| crystal | space group | functional | remark | result |
|---|---|---|---|---|
| BiMnSe2Cl | C2/m | r2SCAN+rVV10 | - | volume 24.8 Å^3/atom |
| rhombohedral SrMg₂Ag₂Ga₂ | R3̄m, rhombohedral | r²SCAN | - | bulk modulus B0 45 GPa |
| tetragonal La₃NbPd₁₂ | P4/mmm, tetragonal | r²SCAN | - | elastic stiffness C11 206 GPa; elastic stiffness C12 98.3 GPa; elastic stiffness C13 99.6 GPa; elastic stiffness C33 198 GPa; elastic stiffness C44 57.5 GPa; elastic stiffness C66 63.1 GPa |
| monoclinic Ba₅Ag₂Au₅ | C2/m, monoclinic | r²SCAN | - | distance between the nearest silver and gold atoms 2.81 angstrom; dNN(Au–Au) 3.01 angstrom; distance between the nearest barium and gold atoms 3.32 angstrom; distance between the nearest barium and silver atoms 3.40 angstrom |
| tetragonal BaSmFe₂O₅ | P4/mmm, tetragonal | r2SCAN+U | - | bulk modulus B0 146 GPa |
| MgAu7Al2 | I4/mmm | r²SCAN | - | enthalpy of formation -0.35 eV per atom |
| monoclinic Sc₄GeSe₂S | P2/m, monoclinic | r²SCAN | - | absorption cross section per particle volume (C_abs/V) for a small sphere immersed in water, 400 to 700 nm 19 μm²/μm³; absorption cross section per particle volume (C_abs/V) for a small sphere immersed in water, 700 to 1350 nm 14 μm²/μm³ |
| monoclinic Mg₃Ru₅P₄ | Pm, monoclinic | r²SCAN | - | ε2 at 3 eV excluding the intraband (Drude) term 16; ε2 at 5 eV excluding the intraband (Drude) term 9.0 |
| Cr2CoIr | P4/mmm | r²SCAN | - | magnitude of the spin contribution to the cobalt magnetic moment in the presence of SOC 1.21 μB; total ms (with SOC) 1.03 μB per formula unit |
| WNi | P21/m | r²SCAN | metallic, and in good metals electrons carry most of the heat | bulk modulus divided by modulus of rigidity 3.33; longitudinal sound velocity 5.06 km s⁻¹; transverse elastic wave velocity vt 2.35 km s⁻¹; average acoustic velocity 2.64 km s⁻¹; characteristic Debye temperature Θ 334 K; κL,min 0.98 W m-1 K-1 |
| tetragonal Sc₃NiPt₂ | P4/mmm, tetragonal | r²SCAN | - | ε2 at 3 eV excluding the intraband (Drude) term 5.6; ε2 at 5 eV excluding the intraband (Drude) term 15 |
| monoclinic MgPd₄Sn | C2/m, monoclinic | r²SCAN | - | Fermi-level DOS projected onto Pd 4d orbitals (per eV per Pd atom) 0.25; Fermi-level DOS projected onto Sn 5s orbitals (per eV per Sn atom) 0.11; Fermi-level DOS projected onto Sn 5p orbitals (per eV per Sn atom) 0.48 |
| orthorhombic CuGaCl₄ | Pna2₁, orthorhombic | HSE | - | calculated smallest direct gap 3.83 eV; calculated band gap with SOC 3.80 eV |
| monoclinic Fr₄Pa₃Si₄O₁₇ | C2/m, monoclinic | r²SCAN | - | average QTAIM atomic volume of Fr 39.6 Å3; average QTAIM atomic volume of Pa 16.7 Å3; average QTAIM atomic volume of Si 2.8 Å3; average QTAIM atomic volume of O 17.2 Å3 |
| tetragonal Hf₂Co₂Pd | P4/mbm, tetragonal | r²SCAN | - | maximum ρλ over the transport axes 23.1 ×10⁻¹⁶ Ω m² |
| monoclinic La₆SiSe₃S₂ | C2/m, monoclinic | r2SCAN+rVV10 | - | Fermi-level DOS projected onto La 5d orbitals (per eV per La atom) 0.59; Fermi-level DOS projected onto La 4f orbitals (per eV per La atom) 0.12; Fermi-level DOS projected onto Si 3p orbitals (per eV per Si atom) 0.13; Fermi-level DOS projected onto Se 4p orbitals (per eV per Se atom) 0.061; Fermi-level DOS projected onto S 3p orbitals (per eV per S atom) 0.041 |
| orthorhombic Zr₂CoB₆ | Pbam, orthorhombic | r²SCAN | - | D(EF) 0.16 per eV per atom |
| tetragonal BaMgSbF | P4/nmm, tetragonal | r2SCAN+rVV10 | - | mean Bader charge on barium atoms 1.56 e; mean Bader charge on magnesium atoms 1.55 e; mean Bader charge on antimony atoms -2.24 e; mean Bader charge on fluorine atoms -0.87 e |
| tetragonal MgZr₂Ir₉ | P4/mmm, tetragonal | r²SCAN | - | plasma energy 5.03 eV; √⟨v_F²⟩ 4.31 ×10⁵ m/s; figure of merit ρ0λ 9.44 ×10⁻¹⁶ Ω m²; minimum plasma frequency 4.00 eV; ωp,max 5.47 eV; resistivity × MFP along the best axis 7.85 ×10⁻¹⁶ Ω m² |
| AgNpH2Cl8 | P-1 | r2SCAN+rVV10 | - | average QTAIM atomic volume of Ag 18.5 Å3; average QTAIM atomic volume of Np 17.0 Å3; average QTAIM atomic volume of H 4.1 Å3; average QTAIM atomic volume of Cl 30.5 Å3 |
| monoclinic AlWO₄ | C2/m, monoclinic | r2SCAN+U shifted to the HSE06 gap | - | calculated absorption onset energy minus bandgap 0.17 eV; direct optical absorption onset E_onset at 10 μm⁻¹ 3.85 eV; absorption coefficient at 589 nm from direct transitions 0.00 per μm; maximum theoretical PV efficiency for a 0.5-micrometer-thick absorber (direct absorption only) 7.9 % |
| cubic TaMoFe₄ | F4̄3m, cubic | r²SCAN | - | reflectance at a wavelength of 450 nm 60 %; reflectance at a wavelength of 550 nm 60 %; reflectance at a wavelength of 633 nm 60 %; reflectance at a wavelength of 650 nm 60 % |
| NiHfF6 | Fm-3m | r2SCAN+U | - | electric field gradient Vzz at Ni 0.00 ×10²¹ V/m²; electric field gradient Vzz at Hf -0.011 ×10²¹ V/m²; Hf-site field-gradient asymmetry parameter 0.00; magnitude of the Hf quadrupole coupling constant 0.864 MHz; highest Hf NQR frequency 0.185 MHz; electric field gradient Vzz at F 8.59 ×10²¹ V/m² |
| γ-CaCl₂·4H₂O | - | r2SCAN+rVV10 | - | occupation n_2p per O atom 5.1; band center ε_2p − E_VBM of occupied O states -3.20 eV; occupation n_1s per H atom 0.4; band center ε_1s − E_VBM of occupied H states -6.05 eV; occupation n_3p per Cl atom 5.7; band center ε_3p − E_VBM of occupied Cl states -0.48 eV |
| orthorhombic ScHf | Pmmn, orthorhombic | r²SCAN | - | magnitude of the Hf quadrupole coupling constant 920 MHz; highest Hf NQR frequency 184 MHz |
| monoclinic HgGeSe | C2/m, monoclinic | r2SCAN+rVV10 | - | barycentre of the filled part of the Se 4p band referenced to the Fermi energy -3.67 eV |
| orthorhombic NbMnCoPt | Pmmm, orthorhombic | r²SCAN | - | maximum ρλ over the transport axes 16.4 ×10⁻¹⁶ Ω m²; spin polarisation of the current -62 % |
| rhombohedral Ca₂Pd₃Sb | R3̄m, rhombohedral | r²SCAN | - | calculated bandgap 0.00 eV |
| rhombohedral BaAuGa₂ | R3̄m, rhombohedral | r²SCAN | - | average QTAIM atomic volume of Ba 29.6 Å3; average QTAIM atomic volume of Au 28.4 Å3; average QTAIM atomic volume of Ga 22.0 Å3 |
| tetragonal Sr₂Mg₃Au₄Al | P4̄m2, tetragonal | r²SCAN | - | maximum ρλ over the transport axes 28.0 ×10⁻¹⁶ Ω m² |
| orthorhombic RbTmBeS₃ | Cmcm, orthorhombic | HSE | 4f levels left out | calculated smallest direct gap 3.69 eV |
| tetragonal Sr₂PdAuN | P4/mmm, tetragonal | r²SCAN | - | net magnetization 0.00 Bohr magnetons per atom |